First-principles data

Compound, Space group, Case, Functional, E_form [eV/atom]
BaSi4O9, P-6c2, -, r2SCAN, -3.10
Cr3HV6, "P1, no. 1", NM calculation, r2SCAN, 0.01
InSb8Si24, "P-3m1, no. 164", -, r2SCAN, 0.09
I8In6Mg3SnTe6, "P3m1, no. 156", -, r2SCAN+rVV10, -0.74
AsO4Pd, "P2/m, no. 10", -, r2SCAN, -0.83
N4Nb2Ti3Zn2, "R-3m, no. 166", -, r2SCAN, -1.28
Al2Hf, "Fd-3m, no. 227", -, r2SCAN, -0.51
BiO5Re, "P-1, no. 2", -, r2SCAN+rVV10, -1.59
MgO5Si2, "Ima2, no. 46", -, r2SCAN, -3.00
AlCa2MgO8ScSi, "P21/m, no. 11", -, r2SCAN, -3.35
AlCoMo, "F-43m, no. 216", -, r2SCAN, -0.10
Cs7AsTe2, P63/mmc, -, r2SCAN+rVV10, -0.91
Ag2Cl6Hf, "P-31m, no. 162", -, r2SCAN+rVV10, -1.51
CaY2O4, Pnma, -, r2SCAN, -3.63
Ge3PtRh2, "Pnma, no. 62", -, r2SCAN, -0.57
BaGe, "I41/amd, no. 141", -, r2SCAN+rVV10, -0.69